Calculated properties

perovskite CaTiO3:In,Ta (1 In_Ti + 1 Ta_Ti per 8 f.u.), lowest arrangement found, stress-free, space group P1, pseudocubic axes a ≤ b ≤ c
functional: DFT (PBEsol)
remark: not checked against measurements; includes local shifts around the defects
site-averaged Ti polar displacement δ_a: 0.023 Å
average polar displacement of Ti along b: 0.046 Å
average polar shift of Ti in the c direction: 0.077 Å

Sb-substituted anatase TiO2 with 4 of the Ti atoms replaced and 1 removed in every 16 formula units, lowest arrangement found, stress-free, space group P1, the ideal anatase cell's axes a ≤ b
functional: DFT (PBEsol)
remark: not checked against measurements; includes local shifts around the defects
site-averaged Ti polar displacement δ_a: 0.010 Å
average polar displacement of Ti along b: 0.007 Å
average polar shift of Ti in the c direction: 0.000 Å
ionic polarization calculated from formal charges: 1.6 μC/cm2

perovskite CaTiO3:Bi,Li (1 Bi_Ca + 1 Li_Ca per 8 f.u.), lowest arrangement found, stress-free, space group Pm, pseudocubic axes a ≤ b ≤ c
functional: DFT (PBEsol)
remark: not checked against measurements; the perovskite cell's tilts and polarity may come from its cation order; includes local shifts around the defects
site-averaged Ti polar displacement δ_a: 0.000 Å
average polar displacement of Ti along b: 0.051 Å
average polar shift of Ti in the c direction: 0.111 Å

(Na, F) co-substituted perovskite CaTiO3 (1 Na on Ca sites and 1 F on O sites per 8 formula units), lowest arrangement found, stress-free, space group Pm, pseudocubic axes a ≤ b ≤ c
functional: r2SCAN+rVV10
remark: not checked against measurements; the perovskite cell's tilts and polarity may come from its cation order; includes local shifts around the defects
site-averaged Ti polar displacement δ_a: 0.025 Å
average polar displacement of Ti along b: 0.000 Å
average polar shift of Ti in the c direction: 0.088 Å

perovskite CaTiO3:Bi,Na (1 Bi_Ca + 1 Na_Ca per 8 f.u.), lowest arrangement found, stress-free, space group Pm, pseudocubic axes a ≤ b ≤ c
functional: DFT-LDA
remark: not checked against measurements; the perovskite cell's tilts and polarity may come from its cation order; includes local shifts around the defects
site-averaged Ti polar displacement δ_a: 0.000 Å
average polar displacement of Ti along b: 0.011 Å
average polar shift of Ti in the c direction: 0.042 Å

TiO2:Sc,Sb (rutile, 1 Sc_Ti + 1 Sb_Ti in 16 f.u.), lowest arrangement found, stress-free, space group Fmm2, the ideal rutile cell's axes a ≤ b
functional: DFT (PBEsol)
remark: not checked against measurements; functionals disagree on whether it's polar; undoped rutile TiO2 comes out much too soft; includes local shifts around the defects
site-averaged Ti polar displacement δ_a: 0.000 Å
average polar displacement of Ti along b: 0.000 Å
average polar shift of Ti in the c direction: 0.057 Å